crystal & space group & case & theory & remark & result \\
\hline
AgInTe$_2$ & I$\bar{4}$2d & native indium interstitial ($\mathrm{In_{i}}$) & r²SCAN+rVV10 with HSE06 band edges & - & no. of unpaired electrons for defect charge +2 1; no. of unpaired electrons for defect charge +1 0.00 \\
Ga3O3(PO4) & R3m & F on O's site, site 9b at 0.21 0.79 0.77 & r²SCAN with HSE06 band edges & - & no. of unpaired electrons for defect charge +1 0.00; no. of unpaired electrons for defect charge 0 1; no. of unpaired electrons for defect charge -1 0.00 \\
delafossite AgInO2 & R-3m & In vacancy & r²SCAN with HSE06 band edges & - & no. of unpaired electrons for defect charge -2 1; no. of unpaired electrons for defect charge -3 0.00 \\
alpha-BeO & - & sulfur substitutional on oxygen ($\mathrm{S_{O}}$) & r²SCAN with HSE06 band edges & further charges may be stable & no. of unpaired electrons for defect charge +4 0.00; no. of unpaired electrons for defect charge +3 1; no. of unpaired electrons for defect charge +2 0.00; no. of unpaired electrons for defect charge +1 1; no. of unpaired electrons for defect charge 0 0.00; no. of unpaired electrons for defect charge -2 0.00 \\